DFT results

Calculations on AlCu$_{3}$ [Immm, orthorhombic] with r2SCAN yield an interband ε2 (3 eV) of 13 and an interband ε2 (5 eV) of 7.2. Calculations on MgVB3 [Cmcm] with r2SCAN yield an interband ε2 (0.5 eV) of 20, an interband ε2 (0.75 eV) of 18, an interband ε2 (1 eV) of 22, an interband ε2 (1.25 eV) of 26, an interband ε2 (1.5 eV) of 26 and an interband ε2 (2 eV) of 22. With r2SCAN, we obtain for Al$_{3}$Ag [R$\bar{3}$m, rhombohedral] an interband ε2 (3 eV) of 11 and an interband ε2 (5 eV) of 2.1. With r2SCAN, we obtain for IrAsO4 [I41md] an interband ε2 (3 eV) of 3.9 and an interband ε2 (5 eV) of 2.0. Calculations on Sn$_{4}$HgSe$_{8}$ [R$\bar{3}$m, rhombohedral] with r2SCAN+rVV10 yield an interband ε2 (0.5 eV) of 4.5, an interband ε2 (0.75 eV) of 6.8, an interband ε2 (1 eV) of 8.9, an interband ε2 (1.25 eV) of 3.7, an interband ε2 (1.5 eV) of 2.1 and an interband ε2 (2 eV) of 3.3. Calculations on ZnIr$_{2}$LaCa [Imm2, orthorhombic] with r2SCAN yield an interband ε2 (3 eV) of 14 and an interband ε2 (5 eV) of 6.0. With r2SCAN+rVV10, we obtain for PdInBi [Cmcm] an interband ε2 (3 eV) of 9.9 and an interband ε2 (5 eV) of 6.9. With r2SCAN, we obtain for Nb$_{2}$ZrAs [Cmcm, orthorhombic] an interband ε2 (3 eV) of 16 and an interband ε2 (5 eV) of 12. With r2SCAN, we obtain for AlGaLa [P$\bar{6}$m2, hexagonal] an interband ε2 (3 eV) of 14 and an interband ε2 (5 eV) of 8.6. With r2SCAN, we obtain for Pt$_{9}$TaHf$_{2}$ [P4/mmm, tetragonal] an interband ε2 (3 eV) of 27 and an interband ε2 (5 eV) of 9.7. Calculations on Zn$_{2}$Pt$_{2}$Pd$_{3}$ [C2/m, monoclinic] with r2SCAN yield an interband ε2 (3 eV) of 11 and an interband ε2 (5 eV) of 5.6. With r2SCAN, we obtain for BiZr$_{2}$Sc$_{2}$As [I4mm, tetragonal] an interband ε2 (0.5 eV) of 70, an interband ε2 (0.75 eV) of 49, an interband ε2 (1 eV) of 25, an interband ε2 (1.25 eV) of 20, an interband ε2 (1.5 eV) of 17 and an interband ε2 (2 eV) of 15. With r2SCAN+rVV10, we obtain for La$_{2}$SrSe$_{3}$ [Immm, orthorhombic] an interband ε2 (3 eV) of 0.80 and an interband ε2 (5 eV) of 7.5. Calculations on In$_{2}$AuPd$_{5}$ [Pbam, orthorhombic] with r2SCAN yield an interband ε2 (3 eV) of 10 and an interband ε2 (5 eV) of 5.4. With r2SCAN, we obtain for InPd [C2/m, monoclinic] an interband ε2 (0.5 eV) of 69, an interband ε2 (0.75 eV) of 47, an interband ε2 (1 eV) of 29, an interband ε2 (1.25 eV) of 20, an interband ε2 (1.5 eV) of 14 and an interband ε2 (2 eV) of 9.8. Calculations on YAu2Ga [R-3m] with r2SCAN yield an interband ε2 (3 eV) of 9.4 and an interband ε2 (5 eV) of 8.1.